DFT results

InGaZnO$_4$ in a low-density amorphous state at 5.24 g/cm³, Zn atom (neighbours O at 1.93, 1.98 and 2.08 Å; H at 1.60 Å; nearest metal Ga at 2.94 Å; 1.6 Å from the defect) at interstitial H (charge -1; as H on metal; nearest metals Zn at 1.6 Å, Zn at 1.7 Å, Ga at 2.7 Å, Zn at 3.1 Å and In at 3.1 Å)
functional: r2SCAN meta-GGA
remark: such values missed their lab check; a learned potential made the glass; usually not the lowest form at this charge
C_Q(⁶⁷Zn): 23.6 MHz
η$_Q$: 0.55